We ran DFT (PBEsol) on MoNbTi2N4 in No. 187 and found that its bulk modulus is 318 GPa. We ran HSEsol+SOC on L21 Zn2AgAu and found that its calculated band gap is 0.00 eV. We ran DFT-LDA on RuHf3 in No. 71 (remark: doubtful: it includes the strain energy of another functional's geometry) and found that its formation energy is -0.32 eV per atom. We ran r2SCAN meta-GGA on Mo3TaTi2 in No. 65 (+1% uniaxial strain along [100]) and found that its longest distance from Ta to its first shell of neighbours is 2.785 Å and its mean transverse strain is -0.460 %. We ran revTPSS on SnSiC in No. 164 (+3% uniaxial strain along [1-100]) and found that its density of states within about 0.2 eV of the Fermi level is 0.136 states/eV per atom. When GaAuSe2 in No. 115 (on the lattice of AgGaSe2) is calculated with BEEF-vdW, the lowest optical phonon at the zone centre (negative if imaginary) is -38.06 cm⁻¹. We ran DFT (PBEsol) on BVO4 in I41/amd and found that its elastic constant C13 is 171.0 GPa, its elastic constant C33 is 662.1 GPa, its elastic constant C44 is 183.3 GPa, its Poisson's ratio (Hill average) is 0.236, its longitudinal speed of sound in a polycrystal is 10.73 km/s and its transverse speed of sound in a polycrystal is 6.306 km/s. When HfSi2S6 in No. 162 is calculated with DFT-LDA, the hole mass (harmonic mean over directions) is 0.736 m_e.